DFT results

intermetallic BaSrMgBi2 [Cmc21]; r2SCAN+rVV10; electron effective mass along a 0.14 mₑ; conduction-band effective mass along c 0.65 mₑ; electron effective mass along b 0.78 mₑ
Cs8Fe2O7 [P21/c]; r2SCAN+U; me* (7° from c*) 0.48 mₑ; me* at 7° from a 0.53 mₑ; electron effective mass along b 0.60 mₑ
Y2SCl4 [C2/c]; DFT (r2SCAN); electron effective mass at 16° from [101] 0.78 mₑ; electron effective mass along b 3.2 mₑ; electron effective mass at 26° from [10−1] 5.3 mₑ
C14H20O2 [P21/c]; r2SCAN+rVV10; electron effective mass along b 11 mₑ; effective electron mass at 21° to the a* axis 13 mₑ; [10−1]-direction electron mass 19 mₑ